Relaxed structures from a DFT study of these cases:
- a 2-atom Fe cluster on bare NiAl(110)
- a single Fe adatom on bare NiAl(110)
- a 3-atom Fe cluster on bare NiAl(110)
- a 4-atom Fe cluster on bare NiAl(110)
- a 5-atom Fe cluster on bare NiAl(110)
- a 6-atom Fe cluster on bare NiAl(110)

They can include metastable forms and reference structures, such as a clean host or a free molecule. Learned potentials proposed many of the starting structures, and made any amorphous part.

A slab (Al32FeNi32, net moment 3.8 μB), relaxed in r2SCAN+rVV10 with the first 32 atoms held:
65
Lattice="11.4299 0 0 -5.7149 8.0822 0 0 0 24.6" pbc="T T F"
Al 1.429 0 2
Al 4.286 0 2
Al 7.144 0 2
Al 10.001 0 2
Ni 0 2.021 2
Ni 2.858 2.021 2
Ni 5.715 2.021 2
Ni 8.572 2.021 2
Al -1.429 4.041 2
Al 1.429 4.041 2
Al 4.286 4.041 2
Al 7.144 4.041 2
Ni -2.858 6.062 2
Ni 0 6.062 2
Ni 2.858 6.062 2
Ni 5.715 6.062 2
Ni 0 0 4.021
Ni 2.858 0 4.021
Ni 5.715 0 4.021
Ni 8.572 0 4.021
Al -1.429 2.021 4.021
Al 1.429 2.021 4.021
Al 4.286 2.021 4.021
Al 7.144 2.021 4.021
Ni -2.858 4.041 4.021
Ni 0 4.041 4.021
Ni 2.858 4.041 4.021
Ni 5.715 4.041 4.021
Al -4.286 6.062 4.021
Al -1.429 6.062 4.021
Al 1.429 6.062 4.021
Al 4.286 6.062 4.021
Al 1.457 0.001 6.015
Al 4.286 0 6.026
Al 7.115 0 6.016
Ni 0.008 2.002 6.03
Ni 2.866 2.027 6.007
Ni 5.706 2.027 6.007
Ni 8.565 2.002 6.031
Al -1.429 4.028 6.033
Al 1.429 4.041 6.027
Al 7.144 4.042 6.027
Al 4.286 4.055 6.033
Ni -2.849 6.056 6.007
Ni -0.009 6.056 6.007
Ni 2.85 6.08 6.03
Ni 5.723 6.081 6.03
Al 10.001 0 6.091
Ni 2.891 0 7.941
Ni 5.681 0 7.941
Ni 0.012 4.048 7.933
Ni 2.846 4.035 7.933
Ni 5.727 4.036 7.933
Ni 8.561 4.047 7.933
Ni 0.139 0.001 7.991
Ni 8.434 0 7.991
Al 1.448 2.035 8.141
Al 4.286 2.03 8.134
Al 7.125 2.034 8.14
Al -1.429 2.06 8.112
Al -4.267 6.049 8.14
Al 1.41 6.048 8.141
Al 4.286 6.023 8.112
Al -1.429 6.053 8.134
Fe 10.001 0 9.669

A slab (Al32FeNi32, net moment 3.2 μB), relaxed in RPBE with the first 32 atoms held:
65
Lattice="11.4299 0 0 -5.7149 8.0822 0 0 0 24.6" pbc="T T F"
Al 1.429 0 2
Al 4.286 0 2
Al 7.144 0 2
Al 10.001 0 2
Ni 0 2.021 2
Ni 2.858 2.021 2
Ni 5.715 2.021 2
Ni 8.572 2.021 2
Al -1.429 4.041 2
Al 1.429 4.041 2
Al 4.286 4.041 2
Al 7.144 4.041 2
Ni -2.858 6.062 2
Ni 0 6.062 2
Ni 2.858 6.062 2
Ni 5.715 6.062 2
Ni 0 0 4.021
Ni 2.858 0 4.021
Ni 5.715 0 4.021
Ni 8.572 0 4.021
Al -1.429 2.021 4.021
Al 1.429 2.021 4.021
Al 4.286 2.021 4.021
Al 7.144 2.021 4.021
Ni -2.858 4.041 4.021
Ni 0 4.041 4.021
Ni 2.858 4.041 4.021
Ni 5.715 4.041 4.021
Al -4.286 6.062 4.021
Al -1.429 6.062 4.021
Al 1.429 6.062 4.021
Al 4.286 6.062 4.021
Al 1.454 0 6.099
Al 4.286 0 6.11
Al 7.119 0 6.099
Ni 0.006 2.004 6.1
Ni 2.867 2.028 6.072
Ni 5.706 2.028 6.071
Ni 8.567 2.004 6.1
Al -1.429 4.027 6.111
Al 1.429 4.041 6.108
Al 7.144 4.042 6.108
Al 4.286 4.056 6.111
Ni -2.848 6.055 6.071
Ni -0.009 6.055 6.071
Ni 2.852 6.079 6.1
Ni 5.72 6.079 6.1
Al 10.001 0 6.171
Ni 2.891 0 8.097
Ni 5.682 0 8.097
Ni 0.007 4.042 8.086
Ni 2.85 4.041 8.086
Ni 5.722 4.041 8.086
Ni 8.565 4.042 8.086
Ni 0.139 0 8.153
Ni 8.434 0 8.153
Al -1.429 2.043 8.273
Al 1.452 2.037 8.297
Al 4.286 2.032 8.29
Al 7.121 2.037 8.297
Al -4.263 6.046 8.297
Al 1.406 6.046 8.297
Al 4.286 6.04 8.273
Al -1.429 6.051 8.29
Fe 10.001 0 9.888

A slab (Al32Fe2Ni32, net moment 7.5 μB), relaxed in r2SCAN+rVV10 with the first 32 atoms held:
66
Lattice="11.4299 0 0 -5.7149 8.0822 0 0 0 24.6" pbc="T T F"
Al 1.429 0 2
Al 4.286 0 2
Al 7.144 0 2
Al 10.001 0 2
Ni 0 2.021 2
Ni 2.858 2.021 2
Ni 5.715 2.021 2
Ni 8.572 2.021 2
Al -1.429 4.041 2
Al 1.429 4.041 2
Al 4.286 4.041 2
Al 7.144 4.041 2
Ni -2.858 6.062 2
Ni 0 6.062 2
Ni 2.858 6.062 2
Ni 5.715 6.062 2
Ni 0 0 4.021
Ni 2.858 0 4.021
Ni 5.715 0 4.021
Ni 8.572 0 4.021
Al -1.429 2.021 4.021
Al 1.429 2.021 4.021
Al 4.286 2.021 4.021
Al 7.144 2.021 4.021
Ni -2.858 4.041 4.021
Ni 0 4.041 4.021
Ni 2.858 4.041 4.021
Ni 5.715 4.041 4.021
Al -4.286 6.062 4.021
Al -1.429 6.062 4.021
Al 1.429 6.062 4.021
Al 4.286 6.062 4.021
Al 1.411 0 6.026
Al 4.304 0 6.026
Al 7.155 0 6.032
Al 9.989 0 6.031
Ni -0.005 2.012 6.025
Ni 5.72 2.012 6.025
Ni 8.572 2.022 6.014
Al -1.43 4.046 6.027
Al 1.43 4.037 6.027
Al 4.285 4.037 6.027
Al 7.145 4.046 6.027
Ni 0.005 6.071 6.025
Ni 2.857 6.061 6.014
Ni 5.71 6.071 6.025
Ni 2.857 1.999 6.051
Ni -2.857 6.083 6.051
Ni 8.572 0 7.949
Ni 0 4.042 7.931
Ni 5.715 4.041 7.931
Ni 8.572 4.017 7.935
Ni 2.857 4.066 7.935
Ni 2.857 0 7.981
Ni 5.751 0 7.987
Ni 11.394 0 7.987
Al -1.43 2.023 8.138
Al 7.145 2.023 8.138
Al 1.417 2.083 8.136
Al 4.298 2.082 8.136
Al -1.417 6 8.136
Al 7.132 6 8.136
Al 1.43 6.06 8.138
Al 4.285 6.06 8.138
Fe 1.481 0.001 9.79
Fe 4.234 0 9.79

A slab (Al32Fe2Ni32, net moment 6.6 μB), relaxed in RPBE with the first 32 atoms held:
66
Lattice="11.4299 0 0 -5.7149 8.0822 0 0 0 24.6" pbc="T T F"
Al 1.429 0 2
Al 4.286 0 2
Al 7.144 0 2
Al 10.001 0 2
Ni 0 2.021 2
Ni 2.858 2.021 2
Ni 5.715 2.021 2
Ni 8.572 2.021 2
Al -1.429 4.041 2
Al 1.429 4.041 2
Al 4.286 4.041 2
Al 7.144 4.041 2
Ni -2.858 6.062 2
Ni 0 6.062 2
Ni 2.858 6.062 2
Ni 5.715 6.062 2
Ni 0 0 4.021
Ni 2.858 0 4.021
Ni 5.715 0 4.021
Ni 8.572 0 4.021
Al -1.429 2.021 4.021
Al 1.429 2.021 4.021
Al 4.286 2.021 4.021
Al 7.144 2.021 4.021
Ni -2.858 4.041 4.021
Ni 0 4.041 4.021
Ni 2.858 4.041 4.021
Ni 5.715 4.041 4.021
Al -4.286 6.062 4.021
Al -1.429 6.062 4.021
Al 1.429 6.062 4.021
Al 4.286 6.062 4.021
Al 1.408 0 6.102
Al 4.307 0 6.102
Al 7.154 0 6.114
Al 9.991 0 6.114
Ni -0.004 2.016 6.094
Ni 2.857 2.001 6.128
Ni 5.719 2.016 6.094
Ni 8.572 2.024 6.077
Al -1.43 4.048 6.104
Al 1.43 4.035 6.104
Al 4.285 4.035 6.105
Al 7.145 4.048 6.105
Ni -2.857 6.082 6.128
Ni 0.004 6.067 6.094
Ni 2.857 6.059 6.077
Ni 5.711 6.067 6.094
Ni 2.857 0 8.098
Ni 8.572 0 8.106
Ni 0 4.042 8.078
Ni 5.715 4.042 8.078
Ni 8.572 4.025 8.084
Ni 2.858 4.058 8.084
Ni 5.756 0 8.152
Ni 11.388 0.001 8.152
Al -1.433 2.026 8.291
Al 7.149 2.026 8.291
Al 1.417 2.069 8.304
Al 4.298 2.069 8.304
Al -1.417 6.014 8.304
Al 7.132 6.014 8.304
Al 1.434 6.057 8.291
Al 4.282 6.057 8.291
Fe 1.501 0.001 9.997
Fe 4.215 0.001 9.997

A slab (Al32Fe3Ni32, net moment 10.3 μB), relaxed in r2SCAN+rVV10 with the first 32 atoms held:
67
Lattice="11.4299 0 0 -5.7149 8.0822 0 0 0 24.6" pbc="T T F"
Al 1.429 0 2
Al 4.286 0 2
Al 7.144 0 2
Al 10.001 0 2
Ni 0 2.021 2
Ni 2.858 2.021 2
Ni 5.715 2.021 2
Ni 8.572 2.021 2
Al -1.429 4.041 2
Al 1.429 4.041 2
Al 4.286 4.041 2
Al 7.144 4.041 2
Ni -2.858 6.062 2
Ni 0 6.062 2
Ni 2.858 6.062 2
Ni 5.715 6.062 2
Ni 0 0 4.021
Ni 2.858 0 4.021
Ni 5.715 0 4.021
Ni 8.572 0 4.021
Al -1.429 2.021 4.021
Al 1.429 2.021 4.021
Al 4.286 2.021 4.021
Al 7.144 2.021 4.021
Ni -2.858 4.041 4.021
Ni 0 4.041 4.021
Ni 2.858 4.041 4.021
Ni 5.715 4.041 4.021
Al -4.286 6.062 4.021
Al -1.429 6.062 4.021
Al 1.429 6.062 4.021
Al 4.286 6.062 4.021
Al 7.142 0.007 6.05
Ni 0 2.026 6.02
Ni 2.821 2.025 6.012
Ni 8.608 2.024 6.011
Al 4.258 4.044 6.029
Al 7.17 4.044 6.033
Al -1.417 4.054 6.046
Al 1.42 4.056 6.048
Ni 5.713 6.039 6.043
Ni -2.851 6.065 6.032
Ni 0.002 6.083 6.037
Ni 2.851 6.065 6.036
Al -4.3 8.072 6.027
Al 4.297 8.072 6.027
Al 4.291 0.007 6.052
Ni 5.716 2.045 6.051
Ni -2.914 8.063 7.942
Ni 2.912 8.068 7.937
Ni 0.001 -0.001 7.952
Ni 5.717 0.048 8.03
Al 4.167 1.982 8.047
Al 7.266 1.984 8.049
Ni 5.709 4.043 7.98
Ni -2.827 4.061 8.02
Ni -0.001 4.064 7.966
Ni 2.832 4.056 8.02
Al 1.398 2.028 8.148
Al -1.401 2.025 8.152
Al -4.285 6.078 8.152
Al -1.418 6.091 8.157
Al 1.428 6.09 8.162
Al 4.275 6.083 8.16
Fe 5.714 1.842 9.929
Fe 4.43 3.87 9.918
Fe 6.992 3.867 9.913

A slab (Al32Fe3Ni32, net moment 10.1 μB), relaxed in r2SCAN+rVV10 with the first 32 atoms held:
67
Lattice="11.4299 0 0 -5.7149 8.0822 0 0 0 24.6" pbc="T T F"
Al 1.429 0 2
Al 4.286 0 2
Al 7.144 0 2
Al 10.001 0 2
Ni 0 2.021 2
Ni 2.858 2.021 2
Ni 5.715 2.021 2
Ni 8.572 2.021 2
Al -1.429 4.041 2
Al 1.429 4.041 2
Al 4.286 4.041 2
Al 7.144 4.041 2
Ni -2.858 6.062 2
Ni 0 6.062 2
Ni 2.858 6.062 2
Ni 5.715 6.062 2
Ni 0 0 4.021
Ni 2.858 0 4.021
Ni 5.715 0 4.021
Ni 8.572 0 4.021
Al -1.429 2.021 4.021
Al 1.429 2.021 4.021
Al 4.286 2.021 4.021
Al 7.144 2.021 4.021
Ni -2.858 4.041 4.021
Ni 0 4.041 4.021
Ni 2.858 4.041 4.021
Ni 5.715 4.041 4.021
Al -4.286 6.062 4.021
Al -1.429 6.062 4.021
Al 1.429 6.062 4.021
Al 4.286 6.062 4.021
Al 1.431 0.008 6.048
Al 4.284 0.009 6.048
Ni -0.038 2.027 6.001
Ni 2.857 2.047 6.041
Ni 5.753 2.027 6.002
Ni 8.573 2.025 6.012
Al 1.402 4.044 6.029
Al 4.313 4.044 6.029
Al -1.439 4.055 6.044
Al 7.155 4.055 6.044
Ni 2.857 6.038 6.036
Ni -2.857 6.085 6.028
Ni -0.006 6.064 6.027
Ni 5.721 6.064 6.028
Al 1.441 8.073 6.024
Al 4.274 8.073 6.024
Ni 8.572 0 7.946
Ni 0.056 8.065 7.934
Ni 5.659 8.065 7.935
Ni 2.857 0.046 8.024
Al 1.304 1.982 8.031
Al 4.41 1.982 8.031
Ni 2.857 4.034 7.978
Ni -2.857 4.065 7.958
Ni -0.03 4.059 8.013
Ni 5.745 4.058 8.013
Al 7.175 2.028 8.138
Al 9.971 2.028 8.139
Al -4.28 6.088 8.147
Al -1.436 6.088 8.147
Al 1.424 6.082 8.141
Al 4.292 6.082 8.142
Fe 2.857 1.848 9.902
Fe 1.567 3.886 9.897
Fe 4.147 3.885 9.897

A slab (Al32Fe3Ni32, net moment 9.7 μB), relaxed in r2SCAN+rVV10 with the first 32 atoms held:
67
Lattice="11.4299 0 0 -5.7149 8.0822 0 0 0 24.6" pbc="T T F"
Al 1.429 0 2
Al 4.286 0 2
Al 7.144 0 2
Al 10.001 0 2
Ni 0 2.021 2
Ni 2.858 2.021 2
Ni 5.715 2.021 2
Ni 8.572 2.021 2
Al -1.429 4.041 2
Al 1.429 4.041 2
Al 4.286 4.041 2
Al 7.144 4.041 2
Ni -2.858 6.062 2
Ni 0 6.062 2
Ni 2.858 6.062 2
Ni 5.715 6.062 2
Ni 0 0 4.021
Ni 2.858 0 4.021
Ni 5.715 0 4.021
Ni 8.572 0 4.021
Al -1.429 2.021 4.021
Al 1.429 2.021 4.021
Al 4.286 2.021 4.021
Al 7.144 2.021 4.021
Ni -2.858 4.041 4.021
Ni 0 4.041 4.021
Ni 2.858 4.041 4.021
Ni 5.715 4.041 4.021
Al -4.286 6.062 4.021
Al -1.429 6.062 4.021
Al 1.429 6.062 4.021
Al 4.286 6.062 4.021
Al 1.435 0.006 6.029
Al 4.298 0.002 6.04
Ni -0.011 2.018 6.024
Ni 2.855 2.018 6.019
Ni 5.726 2.022 6.02
Ni 8.569 2.022 6.039
Al 1.421 4.04 6.04
Al 4.269 4.037 6.021
Al 7.158 4.044 6.028
Ni -2.851 6.066 6.029
Ni 0.004 6.059 6.023
Ni 2.867 6.059 6.049
Ni 5.704 6.06 6.041
Al 4.272 8.081 6.032
Al -1.439 4.042 6.067
Al 1.437 8.079 6.059
Ni 2.886 0.027 7.948
Ni -0.014 0.072 7.93
Ni 2.84 4.021 7.949
Ni 5.701 3.957 7.899
Ni 0.009 4.049 7.964
Ni 8.528 4.047 8.012
Ni 0.003 8.07 7.963
Ni 2.88 8.072 7.987
Al 4.291 2.007 8.149
Al -4.248 6.124 8.078
Al -1.436 2.047 8.164
Al 1.422 2.026 8.154
Al 7.145 1.997 8.176
Al 4.302 6 8.196
Al -1.422 6.058 8.15
Al 1.433 6.059 8.155
Fe 6.38 4.76 9.988
Fe 5.699 7.061 10.034
Fe 6.066 5.905 11.976

A slab (Al32Fe3Ni32, net moment 10.2 μB), relaxed in r2SCAN+rVV10 with the first 32 atoms held:
67
Lattice="11.4299 0 0 -5.7149 8.0822 0 0 0 24.6" pbc="T T F"
Al 1.429 0 2
Al 4.286 0 2
Al 7.144 0 2
Al 10.001 0 2
Ni 0 2.021 2
Ni 2.858 2.021 2
Ni 5.715 2.021 2
Ni 8.572 2.021 2
Al -1.429 4.041 2
Al 1.429 4.041 2
Al 4.286 4.041 2
Al 7.144 4.041 2
Ni -2.858 6.062 2
Ni 0 6.062 2
Ni 2.858 6.062 2
Ni 5.715 6.062 2
Ni 0 0 4.021
Ni 2.858 0 4.021
Ni 5.715 0 4.021
Ni 8.572 0 4.021
Al -1.429 2.021 4.021
Al 1.429 2.021 4.021
Al 4.286 2.021 4.021
Al 7.144 2.021 4.021
Ni -2.858 4.041 4.021
Ni 0 4.041 4.021
Ni 2.858 4.041 4.021
Ni 5.715 4.041 4.021
Al -4.286 6.062 4.021
Al -1.429 6.062 4.021
Al 1.429 6.062 4.021
Al 4.286 6.062 4.021
Al 1.418 0.02 6.033
Al 4.315 0.016 6.021
Al 7.137 0.016 6.049
Ni -0.004 2.005 6.034
Ni 2.865 2.018 6.025
Ni 5.721 2.043 6.037
Ni 8.57 2.032 6.031
Al -1.41 4.037 6.024
Al 1.42 4.035 6.032
Al 7.131 4.041 6.041
Ni -2.793 6.071 5.989
Ni -0.004 6.067 6.033
Ni 2.829 6.066 6.011
Ni 5.672 6.071 5.979
Al 9.995 0.009 6.068
Al 4.291 4.043 6.075
Al -4.258 6.092 7.837
Ni 2.915 0.066 7.931
Ni -2.814 4.005 7.946
Ni 2.792 4.034 7.949
Ni 5.706 0.022 7.967
Ni 8.531 0.016 7.969
Ni 0 4.036 7.952
Al 10.002 2.007 8.144
Al 4.297 2.07 8.143
Ni 5.744 4.105 8.105
Al 4.188 6.048 8.063
Al 1.392 6.071 8.144
Ni 5.711 8.065 8.073
Al 1.425 2.018 8.152
Al 7.138 2.038 8.174
Al -1.445 6.058 8.229
Fe 7.516 4.749 9.898
Fe 5.795 6.402 9.947
Fe -3.37 7.098 9.944

A slab (Al32Fe3Ni32, net moment 9.5 μB), relaxed in r2SCAN+rVV10 with the first 32 atoms held:
67
Lattice="11.4299 0 0 -5.7149 8.0822 0 0 0 24.6" pbc="T T F"
Al 1.429 0 2
Al 4.286 0 2
Al 7.144 0 2
Al 10.001 0 2
Ni 0 2.021 2
Ni 2.858 2.021 2
Ni 5.715 2.021 2
Ni 8.572 2.021 2
Al -1.429 4.041 2
Al 1.429 4.041 2
Al 4.286 4.041 2
Al 7.144 4.041 2
Ni -2.858 6.062 2
Ni 0 6.062 2
Ni 2.858 6.062 2
Ni 5.715 6.062 2
Ni 0 0 4.021
Ni 2.858 0 4.021
Ni 5.715 0 4.021
Ni 8.572 0 4.021
Al -1.429 2.021 4.021
Al 1.429 2.021 4.021
Al 4.286 2.021 4.021
Al 7.144 2.021 4.021
Ni -2.858 4.041 4.021
Ni 0 4.041 4.021
Ni 2.858 4.041 4.021
Ni 5.715 4.041 4.021
Al -4.286 6.062 4.021
Al -1.429 6.062 4.021
Al 1.429 6.062 4.021
Al 4.286 6.062 4.021
Al 7.137 0 6.035
Al 9.988 0.004 6.018
Ni 0.008 2.02 6.008
Ni 2.857 2.021 6.019
Ni 5.707 2.022 6.009
Ni 8.572 2.021 6.012
Al -1.422 4.041 6.035
Al 4.271 4.044 6.021
Al 7.157 4.037 6.018
Ni -2.862 6.059 6.03
Ni 0 6.062 6.013
Ni 2.863 6.065 6.031
Ni 5.715 6.062 6.036
Al -4.272 8.08 6.021
Al 1.436 4.045 6.05
Al -1.436 8.079 6.051
Ni 8.555 0.021 7.939
Ni 0.001 0.087 7.894
Ni -2.839 4.02 7.939
Ni 5.713 3.955 7.893
Ni 0 4.053 7.946
Ni 0 8.071 7.946
Ni 2.882 4.046 7.97
Ni -2.883 8.078 7.97
Al -1.424 2.034 8.135
Al 1.433 2.047 8.147
Al 4.282 1.995 8.146
Al 7.139 2.007 8.135
Al 7.156 6.009 8.13
Al -1.427 6.061 8.134
Al 1.427 6.064 8.133
Al 4.276 6.113 8.137
Fe 5.476 4.911 10.008
Fe 5.977 7.206 10.004
Fe 5.855 6.038 11.966

A slab (Al32Fe3Ni32, net moment 10 μB), relaxed in r2SCAN+rVV10 with the first 32 atoms held:
67
Lattice="11.4299 0 0 -5.7149 8.0822 0 0 0 24.6" pbc="T T F"
Al 1.429 0 2
Al 4.286 0 2
Al 7.144 0 2
Al 10.001 0 2
Ni 0 2.021 2
Ni 2.858 2.021 2
Ni 5.715 2.021 2
Ni 8.572 2.021 2
Al -1.429 4.041 2
Al 1.429 4.041 2
Al 4.286 4.041 2
Al 7.144 4.041 2
Ni -2.858 6.062 2
Ni 0 6.062 2
Ni 2.858 6.062 2
Ni 5.715 6.062 2
Ni 0 0 4.021
Ni 2.858 0 4.021
Ni 5.715 0 4.021
Ni 8.572 0 4.021
Al -1.429 2.021 4.021
Al 1.429 2.021 4.021
Al 4.286 2.021 4.021
Al 7.144 2.021 4.021
Ni -2.858 4.041 4.021
Ni 0 4.041 4.021
Ni 2.858 4.041 4.021
Ni 5.715 4.041 4.021
Al -4.286 6.062 4.021
Al -1.429 6.062 4.021
Al 1.429 6.062 4.021
Al 4.286 6.062 4.021
Al 1.423 -0.001 6.03
Al 4.253 0 6.02
Al 10.051 -0.001 5.985
Ni 0.006 2.037 6.013
Ni 2.833 2.03 6.006
Ni 5.714 1.998 6.036
Ni 8.593 2.008 6.025
Al -1.421 4.047 6.039
Al 4.292 4.036 6.041
Al 7.133 4.02 6.044
Al 1.417 4.063 6.042
Ni 5.72 6.044 6.014
Ni -2.88 6.052 6.008
Ni 0.001 6.086 6.037
Ni 2.874 6.075 6.029
Al 7.149 0.001 6.07
Ni 8.568 4.032 7.931
Ni 2.844 4.053 7.933
Ni -5.696 8.081 7.942
Ni 3.021 8.081 7.902
Ni 2.802 -0.001 7.95
Ni 5.594 0.006 7.973
Ni 5.71 4.006 7.988
Ni -0.003 4.072 7.983
Al -1.402 2.038 8.142
Al 1.406 2.034 8.133
Al 7.195 2.028 8.135
Al 4.204 2.056 8.08
Al -1.504 6.027 8.083
Al 4.311 6.042 8.142
Al 7.122 6.046 8.133
Al 1.471 6.06 8.15
Fe 7.578 0.014 9.882
Fe 5.643 1.277 10.023
Fe -0.09 6.869 10.031

A slab (Al32Fe3Ni32, net moment 9.2 μB), relaxed in RPBE with the first 32 atoms held:
67
Lattice="11.4299 0 0 -5.7149 8.0822 0 0 0 24.6" pbc="T T F"
Al 1.429 0 2
Al 4.286 0 2
Al 7.144 0 2
Al 10.001 0 2
Ni 0 2.021 2
Ni 2.858 2.021 2
Ni 5.715 2.021 2
Ni 8.572 2.021 2
Al -1.429 4.041 2
Al 1.429 4.041 2
Al 4.286 4.041 2
Al 7.144 4.041 2
Ni -2.858 6.062 2
Ni 0 6.062 2
Ni 2.858 6.062 2
Ni 5.715 6.062 2
Ni 0 0 4.021
Ni 2.858 0 4.021
Ni 5.715 0 4.021
Ni 8.572 0 4.021
Al -1.429 2.021 4.021
Al 1.429 2.021 4.021
Al 4.286 2.021 4.021
Al 7.144 2.021 4.021
Ni -2.858 4.041 4.021
Ni 0 4.041 4.021
Ni 2.858 4.041 4.021
Ni 5.715 4.041 4.021
Al -4.286 6.062 4.021
Al -1.429 6.062 4.021
Al 1.429 6.062 4.021
Al 4.286 6.062 4.021
Al 1.432 0.012 6.129
Al 4.283 0.012 6.129
Ni -0.027 2.026 6.076
Ni 2.858 2.046 6.111
Ni 5.742 2.026 6.076
Ni 8.572 2.026 6.077
Al 1.399 4.048 6.097
Al 4.316 4.048 6.098
Al -1.439 4.055 6.123
Al 7.154 4.055 6.124
Ni 2.858 6.048 6.102
Ni -2.857 6.085 6.091
Ni -0.007 6.07 6.095
Ni 5.722 6.07 6.095
Al 1.439 8.077 6.106
Al 4.276 8.077 6.106
Ni 8.573 0.001 8.1
Ni -2.857 4.069 8.11
Ni 2.857 4.071 8.056
Ni 0.053 8.07 8.089
Ni 5.662 8.07 8.089
Ni 2.857 0.041 8.174
Al 1.329 2.001 8.203
Al 4.386 2.001 8.203
Ni -0.028 4.069 8.151
Ni 5.743 4.069 8.152
Al 7.17 2.034 8.291
Al 9.975 2.034 8.291
Al -4.278 6.092 8.299
Al -1.437 6.092 8.299
Al 1.427 6.073 8.314
Al 4.288 6.073 8.314
Fe 1.646 3.797 10.121
Fe 4.068 3.797 10.121
Fe 2.857 1.793 10.168

A slab (Al32Fe3Ni32, net moment 9.1 μB), relaxed in RPBE with the first 32 atoms held:
67
Lattice="11.4299 0 0 -5.7149 8.0822 0 0 0 24.6" pbc="T T F"
Al 1.429 0 2
Al 4.286 0 2
Al 7.144 0 2
Al 10.001 0 2
Ni 0 2.021 2
Ni 2.858 2.021 2
Ni 5.715 2.021 2
Ni 8.572 2.021 2
Al -1.429 4.041 2
Al 1.429 4.041 2
Al 4.286 4.041 2
Al 7.144 4.041 2
Ni -2.858 6.062 2
Ni 0 6.062 2
Ni 2.858 6.062 2
Ni 5.715 6.062 2
Ni 0 0 4.021
Ni 2.858 0 4.021
Ni 5.715 0 4.021
Ni 8.572 0 4.021
Al -1.429 2.021 4.021
Al 1.429 2.021 4.021
Al 4.286 2.021 4.021
Al 7.144 2.021 4.021
Ni -2.858 4.041 4.021
Ni 0 4.041 4.021
Ni 2.858 4.041 4.021
Ni 5.715 4.041 4.021
Al -4.286 6.062 4.021
Al -1.429 6.062 4.021
Al 1.429 6.062 4.021
Al 4.286 6.062 4.021
Al 7.136 0.001 6.115
Al 9.989 0.003 6.095
Ni 0.009 2.018 6.077
Ni 2.857 2.021 6.087
Ni 5.706 2.024 6.078
Ni 8.572 2.021 6.077
Al -1.421 4.04 6.114
Al 1.435 4.045 6.134
Al 4.271 4.044 6.098
Al 7.156 4.038 6.095
Ni -2.863 6.059 6.101
Ni 0 6.062 6.079
Ni 2.864 6.065 6.102
Ni 5.715 6.062 6.118
Al -4.271 8.079 6.098
Al -1.435 8.079 6.134
Ni 0.004 0.081 8.035
Ni 5.711 3.961 8.036
Ni 8.555 0.019 8.089
Ni -2.84 4.022 8.089
Ni 2.886 4.048 8.128
Ni -0.002 4.053 8.104
Ni -2.886 8.076 8.129
Ni 0.002 8.071 8.104
Al -1.425 2.032 8.292
Al 1.435 2.048 8.307
Al 4.28 1.994 8.306
Al 7.14 2.009 8.292
Al 7.151 6.011 8.307
Al -1.429 6.062 8.289
Al 1.429 6.062 8.289
Al 4.281 6.112 8.313
Fe 5.487 4.91 10.222
Fe 5.964 7.208 10.218
Fe 5.852 6.036 12.194

A slab (Al32Fe4Ni32, net moment 13.3 μB), relaxed in r2SCAN+rVV10 with the first 32 atoms held:
68
Lattice="11.4299 0 0 -5.7149 8.0822 0 0 0 24.6" pbc="T T F"
Al 1.429 0 2
Al 4.286 0 2
Al 7.144 0 2
Al 10.001 0 2
Ni 0 2.021 2
Ni 2.858 2.021 2
Ni 5.715 2.021 2
Ni 8.572 2.021 2
Al -1.429 4.041 2
Al 1.429 4.041 2
Al 4.286 4.041 2
Al 7.144 4.041 2
Ni -2.858 6.062 2
Ni 0 6.062 2
Ni 2.858 6.062 2
Ni 5.715 6.062 2
Ni 0 0 4.021
Ni 2.858 0 4.021
Ni 5.715 0 4.021
Ni 8.572 0 4.021
Al -1.429 2.021 4.021
Al 1.429 2.021 4.021
Al 4.286 2.021 4.021
Al 7.144 2.021 4.021
Ni -2.858 4.041 4.021
Ni 0 4.041 4.021
Ni 2.858 4.041 4.021
Ni 5.715 4.041 4.021
Al -4.286 6.062 4.021
Al -1.429 6.062 4.021
Al 1.429 6.062 4.021
Al 4.286 6.062 4.021
Ni -0.044 2.015 6.003
Ni 2.902 2.029 5.991
Ni 5.732 2.021 6.026
Ni 8.571 2.022 6.042
Al 1.404 4.05 6.009
Al 4.307 4.053 6.043
Ni -2.859 6.071 6.044
Ni -0.006 6.058 6.038
Ni 2.853 6.055 6.038
Ni 5.714 6.078 6.043
Al -4.277 8.075 6.035
Al -1.427 8.071 6.05
Al 1.431 8.076 6.039
Al 4.273 8.078 6.048
Al -1.435 4.046 6.057
Al 7.137 4.05 6.06
Al 1.458 2.024 7.885
Ni 2.823 4.126 7.946
Ni 0.012 4.039 8.021
Ni 5.704 4.036 8.041
Ni 8.558 4.049 7.969
Ni -2.854 8.081 8.028
Ni 0.032 8.059 7.956
Ni 2.844 8.081 7.97
Ni 5.707 8.065 7.991
Al 4.349 1.976 8.067
Al 7.15 2.019 8.154
Al 9.983 2.034 8.178
Al -1.427 6.059 8.16
Al 1.41 6.078 8.18
Al 4.293 6.079 8.164
Al 7.142 6.056 8.165
Fe 3.932 3.709 9.934
Fe 0.364 1.302 9.968
Fe 1.442 3.476 9.999
Fe 2.812 1.575 10.059
